the reaction CHCCCH2CHC* → CHCCCHCHC* + H* on Rh(211); r2SCAN+rVV10//rev-vdW-DF2 (remark: not checked against measurements; the slab's lower magnetic state isn't used); energy of reaction with all species adsorbed separately -0.18 eV
surface reaction COH_ads → CO_ads + H_ads on IrAl(110), Al/Ir termination; rev-vdW-DF2 (remark: not checked against measurements); energy of reaction with all species adsorbed separately -1.50 eV
otherwise H-covered Si(001)-2×1, reaction Si2H5* + H* → SiH2* + SiH4(g) (elimination from an adsorbed fragment; the group's SiH3 leaves with the other site's H) at neighbouring atoms of two dimers in one row (Si-Si2H5 and Si-H), 2.36 nm² cell; HSE06-D3(BJ)//r2SCAN+rVV10 (remark: not checked against measurements); net reaction energy to the desorbed, separated products 1.34 eV; E_rxn, adsorbed final state, no desorption 1.01 eV; E_des of the gaseous product 0.33 eV
dissociation of adsorbed SiIOC(CH₃)(CHC(CH₃)(O)) into adsorbed acetylacetonate (acac) and adsorbed SiI on the Co/Si-terminated (100) surface of CoSi, acac: acetylacetonate; rev-vdW-DF2 (remark: not checked against measurements; close to its periodic image, so may depend on the cell's size); energy of reaction with all species adsorbed separately 0.27 eV
bare Ru(0001), reaction [C4H10O3P]* + MoCl5 → Cl* + [C4H10O3P]MoCl4* at a full inhibitor layer of butylphosphonic acid (bound by BuPO3H2 → PC4H10O3* + ½ H2; 5.7 per nm²), less one molecule per cell,, 1.57 nm² cell; optB88-vdW//r2SCAN+rVV10 (remark: not checked against measurements; includes a rearrangement of the surface; other bonds change too; the reference layer relaxed to a lower form); ΔE, separated reactants → adsorbed products -3.06 eV
elementary step acac* + HCOOH* -> Hacac* + HCOO* on the Ni(111) surface, Hacac: acetylacetone (enol), acac: acetylacetonate; RPBE//rev-vdW-DF2 (remark: not checked against measurements); energy of reaction with all species adsorbed separately -0.23 eV
reaction Al(CH3CH(CH2)CH3)(dmap)* → Al(dmap)* + CH3CH(CH2)CH3* on Al/Ni-terminated NiAl(110), dmap: 1-dimethylamino-2-propoxide; RPBE//rev-vdW-DF2 (remark: this method puts whole depositions too far uphill); energy of reaction with all species adsorbed separately 0.59 eV
SiO₂ (amorphous, Si:OH = 6:1, model formula Si₃₆O₇₅H₆), reaction Si-O + NH3 → Si-NH2 + H-O of one molecule with one Si-O bond, single typical site: bond length 1.62 Å, Si under attack with 4 O neighbors, departing O with 2 Si neighbors and a bond angle of 137°; rev-vdW-DF2 on r2SCAN+rVV10 geometries (remark: the same calculation in r2SCAN+rVV10 missed its lab check on reaction energies; the glass is a bond-switching model); energy change on reaction, starting from the free gas and the gas-free glass (negative when favoured) 0.72 eV
the reaction C2H5* → C2H4* + H* on Al-terminated γ-TiAl(110); optB88-vdW//rev-vdW-DF2 (remark: not checked against measurements); energy of reaction with all species adsorbed separately 0.35 eV
reaction Nb(N(CH3)2)* + H* → Nb* + HN(CH3)2* on Si-terminated NbSi2(10-12); RPBE//rev-vdW-DF2 (remark: this method puts whole depositions too far uphill; the surface itself rearranges); energy of reaction with all species adsorbed separately 0.90 eV
clean amorphous HfO₂ surface, etch step (*Br)2(*O)2HfBr2 → the surface without it + HfBr4(g) (HfBr4 leaving; once the site has reacted with 4 HBr), in-plane supercell area: 1.19 nm2; HSE06-D3(BJ)//r2SCAN+rVV10 (remark: not checked against measurements; it's only for a move to another site; one patch of a glass that a learned potential made); energy of reaction to the adsorbed products, desorption energy not included 0.49 eV
a-HfSiO₄, reaction Si-O + H2 → Si-H + H-O of one molecule with one Si-O bond, avg. over 3 typical bond sites; r2SCAN on r2SCAN+rVV10 geometries (remark: the same calculation in r2SCAN+rVV10 missed its lab check on reaction energies; a learned potential made the glass; the search is unsure in glasses with a metal; at some sites the attacked bond doesn't fully break); energy change on reaction, starting from the free gas and the gas-free glass (negative when favoured) 1.62 eV